{"compound": "Pt3P4", "space_group": "P-1", "method": "r2SCAN+rVV10", "E_f [eV/atom]": -0.64}
{"compound": "BaYGaO4", "space_group": "Pnma, #62", "system": "spin-unpolarized", "method": "r2SCAN+U", "E_f [eV/atom]": -3.10}
{"compound": "KCuNiF6", "space_group": "F-43m, #216", "method": "HSE06", "E_f [eV/atom]": -2.17}
{"compound": "Co6IrPd", "space_group": "Fm-3m, #225", "method": "r2SCAN", "E_f [eV/atom]": 0.02}